First-principles data

HSE06-D3(BJ)//r2SCAN+rVV10 with a CCSD(T) cluster correction gives the etch step (*O)3SiCl + HF(g) + H2O(g) → (*O)3SiF + HCl(g) + H2O(g) (HF replacing Cl, with H2O as the proton's relay) on α-cristobalite SiO2 cut along the (101) plane and hydroxylated to 4.9 Q³ Si–OH groups per nm² (in-plane cell area of 1.63 nm²) (remark: not checked against measurements) a co-adsorption energy of the two reactant molecules (negative if bound) of -1.13 eV and a reaction energy ΔE_r (free reactants → free products) of -0.44 eV.
HSE06-D3(BJ)//r2SCAN+rVV10 gives the etch step (*O)2(*SiH)SiF + HF(g) + H2O(g) → (*O)(*SiH)SiF2 + *OH + H2O(g) (HF breaking the Si-O back bond, with H2O as the proton's relay; O inserted in two of its back bonds) on H-terminated Si(100)-(2×1) (one H per dimer atom) (in-plane cell area of 1.18 nm²) (remark: not checked against measurements) a co-adsorption energy of the two reactant molecules (negative if bound) of -0.80 eV, a reaction energy ΔE_r (free reactants → free products) of -0.43 eV, a reaction energy from separated reactants to adsorbed products of -0.72 eV and a desorption energy of the gas-phase product of 0.29 eV.